Simulation summary

1. hydrogen-terminated silicon (100)-(2×1) with one hydrogen atom at each end of every dimer, band of the bend of CH bonded to two C and Ru (mixed with the C-C stretch of CH bonded to two C and Ru; skeletal bend at CH bonded to two C and Ru; the highest in wavenumber of 6 such; 2 modes per cell) at the reacting site after the step Si-H* + RuCp2 → Si-Ru(C5H5)* + CpH, computational cell 1.2 nm² in area: rev-vdW-DF2 (remark: not checked against measurements; the product may have lower forms) infrared intensity (per cell, field normal to the surface) 0.2 km/mol
2. α-cristobalite SiO₂(101) surface with 4.9 single silanol groups per nm², band of the antisymmetric Mo-Cl stretch of Cl bonded to Mo (the lower in wavenumber of 2 such; one mode per cell) at the reacting site before the step O-MoCl4* + NH3 → O-MoCl3(NH2)* + HCl (earlier: MoCl5 binds at O-H and loses Cl as HCl), computational cell 1.6 nm² in area: PBEsol (remark: not checked against measurements; less sure, as it couples to atoms that were held) infrared intensity (per cell, field normal to the surface) 3.8 km/mol
3. surface-hydroxylated α-Al₂O₃(0001) with bridge-bonded OH at an areal density of 15.3 nm⁻², band of the O-H stretch of hydrogen-bonded OH bonded to two Al and Hf (2 modes per cell) at the reacting site after the step O-H* + Hf(MeCp)2Me(OMe) → O-Hf(MeCp)2(OMe)* + CH4, computational cell 1.4 nm² in area: rev-vdW-DF2 (remark: not checked against measurements; the product may have lower forms) infrared intensity (per cell, field normal to the surface) 0.7 km/mol
4. H-terminated Ge(111) (one H per surface Ge atom), band of the antisymmetric Hf-Cl stretch of Cl bonded to Hf (2 modes per cell) at the reacting site after the step Ge-H* + HfCl4 → Ge-HfCl3* + HCl, computational cell 1.2 nm² in area: PBEsol (remark: not checked against measurements; the product may have lower forms) infrared intensity (per cell, field normal to the surface) 0.0 km/mol
5. β-Si₃N₄(0001) with surface densities of 6.0 nm⁻² for NH₂ and 6.0 nm⁻² for NH, band of the rock of NH2 bonded to Si (one mode per cell) at the reacting site after the step N-H* + SiMe2(NMe2)2 → N-SiMe2(NMe2)* + HNMe2, computational cell 1.5 nm² in area: r2SCAN+rVV10 (remark: not checked against measurements; the product may have lower forms) infrared intensity (per cell, field normal to the surface) 14 km/mol
6. bare Ru(0001), band of the C-H stretch of CH bonded to two C and Ru (the lower in wavenumber of 2 such; 2 modes per cell) at the reacting site after the step aniline → NHPh* + H* (aniline dissociates at a bond to H), 1.0 nm² cell: PBEsol (remark: not checked against measurements; the product may have lower forms) infrared intensity (per cell, field normal to the surface) 0.1 km/mol
7. bare copper (111) substrate, band of the skeletal bend at CH bonded to two C (mixed with the skeletal bend at CH bonded to two C and Cu; the 4th highest in wavenumber of 5 such; one mode per cell) at the reacting site after the step aniline → NHPh* + H* (aniline dissociates at a bond to H), computational cell 0.9 nm² in area: PBEsol (remark: not checked against measurements; the product may have lower forms) infrared intensity (per cell, field normal to the surface) 0.0 km/mol
8. hydroxylated rutile SnO2(110), with 4.7 terminal OH and 4.7 bridging OH per nm², band of the Sn-O stretch of OH bonded to Sn (mixed with the torsion of OH bonded to Sn; 6 modes per cell), computational cell 1.3 nm² in area: PBEsol (remark: not checked against measurements) infrared intensity (per cell, field normal to the surface) 90 km/mol
9. clean AlN(10-10), band of the N-H stretch of NH bonded to three Al (one mode per cell) at the reacting site after the step N2H4(g) → N2H3* + H* (at two bonded surface atoms (bare Al and bare N)), computational cell 1.2 nm² in area: PBEsol (remark: not checked against measurements; the product may have lower forms) infrared intensity (per cell, field normal to the surface) 2.0 km/mol
10. hydroxyl-terminated monoclinic HfO₂(-111) with 2.3 terminal and 2.3 bridged OH per nm² plus 2.3 coadsorbed H₂O per nm², band of the wag of OH2 bonded to Hf (mixed with the rock of OH2 bonded to Hf; bend of OH bonded to two Hf; the lower in wavenumber of 2 such; one mode per cell), computational cell 1.3 nm² in area: r2SCAN+rVV10 (remark: not checked against measurements) infrared intensity (per cell, field normal to the surface) 13 km/mol